{"formula": "CH₇Ga₃O", "sg": "#2", "xc": "rVV10", "remark": "doubtful", "reciprocal of the direction-averaged inverse hole effective mass [m_0]": 0.972}
{"formula": "Ag₂Cd₂InGa", "sg": "#6", "case": "biaxially strained by +3.6% in the (001) plane, cell otherwise fixed", "xc": "optB88-vdW", "near-Fermi-level density of states (DOS, window half-width ≈ 0.2 eV) [states/eV per atom]": 0.326}
{"formula": "TiNb₂Ir₄Al", "sg": "#166", "xc": "WC", "near-Fermi-level density of states (DOS, window half-width ≈ 0.2 eV) [states/eV per atom]": 0.750}
{"formula": "W₄CoAl₃", "sg": "#8", "case": "using the Ti₄CoAl₃ cell parameters", "xc": "GGA-PBEsol", "near-Fermi-level density of states (DOS, window half-width ≈ 0.2 eV) [states/eV per atom]": 0.757, "spin polarisation in the vicinity of the Fermi level [%]": 3.85, "largest local spin magnetic moment μ_spin [Bohr magnetons]": 0.627}
{"formula": "La₂Rh₃Ag", "sg": "#166", "xc": "GGA-PBEsol", "V/N [Å3/atom]": 19}
{"formula": "NiMo8", "sg": "I4/mmm", "xc": "SG4", "near-Fermi-level density of states (DOS, window half-width ≈ 0.2 eV) [states/eV per atom]": 1.080}
{"formula": "RbHfBr₃", "sg": "#194", "xc": "r²SCAN", "E_form [eV per atom]": -1.6}
{"formula": "TiSiC₂", "sg": "#186", "xc": "GGA-PBEsol", "V/N [Å3/atom]": 12}
{"formula": "Fe2PtPdNi4", "sg": "P4/mmm", "xc": "HSE", "remark": "doubtful: it includes the strain energy of another functional's geometry", "E_form [eV per atom]": -0.3}
{"formula": "SrOsFeS₆", "sg": "#162", "xc": "GGA-PBEsol", "near-Fermi-level density of states (DOS, window half-width ≈ 0.4 eV) [states/eV per atom]": 0.599}
{"formula": "VMoFe₂As₄", "sg": "#6", "xc": "HSE", "theoretical electronic band gap [eV]": 0.0}
{"formula": "PdNb₂S₆", "sg": "#12", "case": "+1.2% (010) biaxial strain", "xc": "rVV10", "near-Fermi-level density of states (DOS, window half-width ≈ 0.2 eV) [states/eV per atom]": 0.178, "E_strained − E_unstrained [meV per atom]": 2.035, "⟨σ∥⟩ (tension positive) [GPa]": 1.312}
{"formula": "Al₆Te₂Se₃S", "sg": "#156", "case": "-1% (0001) biaxial strain", "xc": "r2SCAN+D3(BJ)", "V/N [Å3/atom]": 26}
{"formula": "C4H20Cl6Ir2O6", "sg": "P-1", "case": "+1.6% biaxial strain in the (001) plane, other dimensions held", "xc": "r2SCAN+D3(BJ)-ATM", "remark": "doubtful", "reciprocal of the direction-averaged inverse hole effective mass [m_0]": 8.138}
{"formula": "CaZn₃O₄", "sg": "#8", "case": "ordered P1 structure with 46% unlike-atom pairs", "xc": "SevenNet-l3i5 (machine-learned potential)", "E_form [eV per atom]": -1.8}
{"formula": "Sc₆PAs₅", "sg": "#12", "xc": "HSE", "remark": "doubtful: it includes the strain energy of another functional's geometry", "E_form [eV per atom]": -1.6}
{"formula": "CaWF₆", "sg": "#225", "xc": "GGA-PBEsol", "reflectivity at 589 nm [%]": 3.257, "refractive index n (λ = 589 nm)": 1.440, "imaginary refractive index (589 nm)": 0.007, "refractive index n (λ = 193 nm)": 2.358, "imaginary refractive index (193 nm)": 0.910}
{"formula": "NbCd₃", "sg": "#221", "xc": "r²SCAN", "incompressibility [GPa]": 105}
{"formula": "MoRu₆Co₃", "sg": "#156", "case": "+1% (10-10) biaxial strain", "xc": "HSE", "net spin moment [μB/atom]": 0.7}
{"formula": "Hf₂MoCd", "sg": "#123", "xc": "r²SCAN", "Debye temperature derived from elastic moduli [K]": 254.9}
{"formula": "NbWS3Se", "sg": "P3m1", "xc": "GGA-PBEsol", "near-Fermi-level density of states (DOS, window half-width ≈ 0.4 eV) [states/eV per atom]": 0.387}
{"formula": "MgCd₂Zn₃S₆", "sg": "#156", "xc": "PET-OMAD-S+D3(BJ) (machine-learned potential)", "V/N [Å3/atom]": 21}
{"formula": "CsCdGaP₂", "sg": "#12", "xc": "PET-MAD-S 1.6 (machine-learned potential)", "remark": "without LO-TO splitting", "top zone-centre optical mode [cm⁻¹]": 367}
{"formula": "Rb2PdPtO4", "sg": "Amm2", "case": "+1.2% biaxial strain in the (100) plane", "xc": "SevenNet-0 (machine-learned potential)", "E_strained − E_unstrained [meV per atom]": 1.086, "⟨σ∥⟩ (tension positive) [GPa]": 0.609}
{"formula": "CoAuCuBi₃", "sg": "#164", "case": "under 1.5 GPa pressure", "xc": "r²SCAN", "V/N [Å3/atom]": 21}
{"formula": "Co₃AlCu₂", "sg": "#38", "xc": "r²SCAN", "net spin moment [μB/atom]": 0.8}
{"formula": "Rh2Ga2Ge", "sg": "P-3m1", "xc": "MACE-MPA-0 (machine-learned potential)", "remark": "without LO-TO splitting", "top zone-centre optical mode [cm⁻¹]": 217}
{"formula": "BaAlGeF", "sg": "#129", "xc": "SCAN", "remark": "doubtful: it includes the strain energy of another functional's geometry", "E_form [eV per atom]": -1.9}
{"formula": "GdPt₃Ge", "sg": "#99", "xc": "PBEsol+U", "V/N [Å3/atom]": 18}
{"formula": "BiSO", "sg": "#139", "xc": "SevenNet-0 (machine-learned potential)", "incompressibility [GPa]": 85}
{"formula": "Rh₂Co", "sg": "#12", "case": "+0.75% uniaxial strain parallel to [010]", "xc": "GGA-PBEsol", "near-Fermi-level density of states (DOS, window half-width ≈ 0.2 eV) [states/eV per atom]": 1.408, "spin polarisation in the vicinity of the Fermi level [%]": 11.67, "largest local spin magnetic moment μ_spin [Bohr magnetons]": 1.856, "E_strained − E_unstrained [meV per atom]": 0.745, "uniaxial tensile stress (negative in compression) [GPa]": 2.592}
{"formula": "URh₂Pb₂", "sg": "#139", "xc": "HISS", "net spin moment [μB/atom]": 0.0}